formula & symmetry & case & functional & remark & result \\
\hline
Ta_Si at the (211) twin boundary in C11b WSi2 & - & 1 solute atom per 0.85 nm² & RPBE & not checked against measurements & change in ideal work of separation per segregant atom, Rice-Wang thermodynamic model, segregant at its most favourable site on either fracture surface (negative if embrittling) 0.59 eV \\
Cr at the Σ3 symmetric tilt boundary with (111) boundary plane and [1-10] tilt axis in fcc Cu & - & 1 solute atom per 0.66 nm² & DFT (r2SCAN) & this method missed its lab check & segregation energy at the most stable site, relative to a substitutional site in bulk Cu (negative = favorable segregation) 0.03 eV \\
Ni(dmap)2 adsorbed on Ni/Si-terminated NiSi(111) precovered with 2.6 H per nm² & - & 1.54 nm² cell, dmap: 1-dimethylamino-2-propoxide & optB88-vdW//rev-vdW-DF2 & the same calculation in rev-vdW-DF2 missed its lab check on clean surfaces; an adsorbed state may be short-lived & shift in adsorption energy vs. the clean surface (positive if weaker) 0.73 eV \\
the aqueous cleavage of the W-O bond of WO2(OH)-OWO2OH (a cluster model of WO3) by H3PO4 & - & 2 further explicit waters, etchant at 1 mol/L, a path on which the metal first binds the new group & LC-ωPBE-D3(BJ)/SMD//B3LYP-D4 & this method missed its lab check; the metal has fewer neighbors than in many solids, so may react far more easily than its film; the metal may hold too few waters; ωB97M-V's barriers on metals are below measured ones; forms with a further bridge, which can be much lower, were left out & effective activation Gibbs energy at 25 °C (maximum rise above the lowest preceding minimum, reactants and off-path minima included) 36.4 kJ/mol; lg(k/s⁻¹) per bond from Eyring theory at 25 °C and c(etchant) = 1 mol/L 6.4 \\
SiO2(101) surface in the α-cristobalite phase with a silanol number of 4.9 OH/nm² (single silanols) & - & etch step (*CH2)SiF3 + HF(g) → *CH3 + SiF4(g) (HF breaking the last Si-C back bond), 1.63 nm² surface cell & r²SCAN+rVV10 & - & vacuum-referenced highest occupied eigenvalue of the slab prior to the step -8.29 eV; E_LUMO (slab, before reaction, vs. vacuum) -1.57 eV; μ⊥(TS) − μ⊥(initial surface) per cell, positive toward the vacuum -0.17 e Å \\
a regular Hf-O bond near the interface of HfO2 on Ge(001) & - & 1.8 Å into the amorphous HfO2 from interface 1, the upper (001) face of Ge against HfO2, total charge 0, reaction: among the atoms of Hf-O + H2O, a step that breaks Ge-Ge, O-Hf, O-Hf, Hf-O and O-H and forms Ge-O, Hf-O, Hf-O and O-H & HISS & one path at one site in one model; an end point may not be fully relaxed; the path dips below its start; not checked against measurements & ΔEIS vs. neutral site + H2O(g) -0.53 eV \\
In-Ga-Zn oxide (amorphous, 1:2:1 metal atomic ratio) & - & 18 Zn atoms, defect-free, melt-quenched sample 5 & DFT (r2SCAN) & not checked against measurements; a learned potential made the glass & initial-state ΔBE(Zn 1s), avg. of the 13 atoms bonded to 4 O vs. avg. of all Zn 0.16 eV; initial-state ΔBE(Zn 1s), avg. of the 5 atoms bonded to 5 O vs. avg. of all Zn -0.40 eV \\
amorphous GaZnO_x (Ga/Zn = 2/1) & - & O atom (bonded to 2 Ga and 1 Zn; 3.44 Å from the defect) at interstitial H (charge -1; as H on metal; nearest metals Zn at 1.6 Å, Ga at 1.8 Å, Ga at 2.9 Å, Zn at 3.1 Å and Zn at 3.2 Å) & DFT (r2SCAN) & such values missed their lab check; a learned potential made the glass; usually not the lowest form at this charge & ¹⁷O quadrupole coupling C_Q (eQV_zz/h) 6.02 MHz; quadrupole asymmetry parameter η 0.56 \\
In-Ga-Zn oxide (amorphous, 1:3:2 metal atomic ratio) & - & O atom (bonded to 2 Ga and 2 Zn at 1.89 to 2.32 Å), defect-free, melt-quenched sample 6 & LAK on r²SCAN geometries & such values missed their lab check; a learned potential made the glass & ¹⁷O quadrupole coupling C_Q (eQV_zz/h) 3.05 MHz \\
Ge(111) capped by a monolayer of Br, one on each topmost Ge & - & etch step (*Ge)3GeBr + H2O(g) → (*Ge)3Ge(OH) + HBr(g) (H2O replacing Br), 1.25 nm² surface cell & RPBE//r²SCAN+rVV10 & not checked against measurements & adsorption energy before reaction (negative if bound) 0.04 eV; ΔE (separated reactants → separated products) 0.47 eV; E(adsorbed products) − E(separated reactants) 0.45 eV; desorption energy (E_des) of the gas-phase product 0.02 eV \\
AlCu & C2/m & H-vacancy pair (H_i–v_Cu), Cu(4i) vacancy, first neighbor Al at 2.38 Å, β = 125° & RPBE + defect scattering theory & not checked against measurements & direction-averaged residual resistivity per atomic percent in the dilute limit 5.80 μΩ cm per at.% \\
bond-breaking step that turns adsorbed CH3CH(CH3)O into adsorbed CH3C(CH3)O plus hydrogen adatom on Si/Ti-terminated Ti5Si3(0001) & - & - & harmonic transition-state theory on r²SCAN+rVV10//rev-vdW-DF2 & the same calculation in rev-vdW-DF2 missed its lab check on barriers; run without spin, with rev-vdW-DF2's change with spin added; the program warned about an electronic state; the barrier may be too low, as DFT didn't follow the whole path & log10 of the forward rate constant in s⁻¹ at 200 °C 1.9; log10 of the forward rate constant in s⁻¹ at 300 °C 3.8; log10 of the forward rate constant in s⁻¹ at 400 °C 5.1; log10 of the backward rate constant in site⁻¹ s⁻¹ at 300 °C and unit coverages -1.6 \\
Al7InN8 & Cm & Pt-for-Al substitution (Pt_Al), ordered alloy, Wyckoff position 2a, coordinated by 4 N at an average distance of 1.91 Å & r²SCAN with HSE06 band edges & spin-orbit coupling matters here, and is left out; less sure for a partly filled d or f shell; the host's gap may be too narrow & (1-/2-) CTL above the VBM 3.30 eV; (1-/2-) CTL below the CBM 1.23 eV \\
Y-doped polar orthorhombic HfO2 (Pca2₁) with Y on 6.25% of cation sites and charge-compensating vacancies on 1.56% of O sites & - & +3% biaxially strained (111) film, disorder represented by a single Hf30Y2O63 SQS, concerted polarization flip via Pbcm as the oxygens pass between cations from one side of their plane to the other & HSE06 on r²SCAN+rVV10 geometries & not checked against measurements & polarisation switching barrier 211.6 meV per formula unit \\
HfO4Si & I4_1/amd & F-La pair (F_O–La_Hf), charge -1, spin 1/2, about Cs symmetry, nucleus: O with 1 Si at 1.65 Å and 2 Hf at 2.08 to 2.27 Å, 1.65 Å from the atom with the most spin, mean of 2 alike & hybrid DFT (HSE06) & this charge is never the stable one & spin-up minus spin-down p occupation in the atom's PAW sphere 0.036 electrons \\
hydroxylated anatase TiO2(001), with 4.7 terminal OH per nm² & - & C atom (in C6H15O3Ti; bonded to 2 H, O and C; one of 3 alike) of the adsorbed product of the step O-H* + Ti(OEt)4 → O-Ti(OEt)3* + EtOH, coverage 0.78 per nm² & r²SCAN ΔSCF on r²SCAN+rVV10 geometries & its lab check passed, but had no case like this; the real surface's full reconstruction is left out; the product may have lower forms & C 1s binding energy (referenced to the vacuum level of the adsorbate-free surface, calibrated to one measured line) 291.81 eV \\